Simulation summary

Crystal; Symmetry; Theory; Remark; Calculated band gap [eV]; lab value
FeCrMo; R3̄m; r2SCAN meta-GGA; -; 0.00; -
WCr₂F₈; P1̄; HSE06 hybrid DFT; -; 2.27; -
GaAuSe₂; P4₂/m; HSE06 hybrid DFT; -; 2.80; -
hexagonal La₂O₃; P3̄m1; HSE06 hybrid DFT; -; 5.29; band gap = 5.5 eV
CrIrO4; I41md; HSE06 hybrid DFT; -; 0.48; -
ZrTiN2; I41/amd; HSE06 hybrid DFT; -; 0.00; -
CaLa2Bi2; P4/mbm; r2SCAN+rVV10; -; 0.00; -
Mn₃O₄; I4₁/a; HSE06 hybrid DFT; -; 2.87; -
PuScCaO₆; P3̄1c; HSE06 hybrid DFT; -; 3.08; -
UK₃Br₆; P2₁/c; HSE06 hybrid DFT; -; 3.10; -
Na₅AtBr₄; C2/m; HSE06 hybrid DFT; -; 3.85; -
CuKF₃; P4/mbm; r2SCAN+U; -; 2.74; -
CdTmCsTe₃; Cmcm; HSE06 hybrid DFT; 4f levels left out; 2.20; band gap = 2.01 eV (orthorhombic)
VScCsF₆; Imma; HSE06 hybrid DFT; -; 2.77; -
Pt₄NiCa₂Ge₃; P4̄m2; r2SCAN meta-GGA; -; 0.00; -
SnMgTeO₆; P321; HSE06 hybrid DFT; -; 4.07; -
BeCu₂GeSe₄; I4̄2m; HSE06 hybrid DFT; -; 0.71; -
Mg₇Ca₂; R3̄m; r2SCAN meta-GGA; -; 0.00; -
YI₂Cl; C2/m; HSE06 hybrid DFT; -; 3.76; -
RaCaOsO6; P312; HSE06 hybrid DFT; -; 2.39; -
Ag₂Li₂Cl₅; Ima2; HSE06 hybrid DFT; -; 0.00; -
CdRaOSe; P6₃mc; HSE06 hybrid DFT; -; 2.44; -
Al₅RhNi₄; P4/mmm; r2SCAN meta-GGA; -; 0.00; -
AcCrRuO6; C2; HSE06 hybrid DFT; -; 2.10; -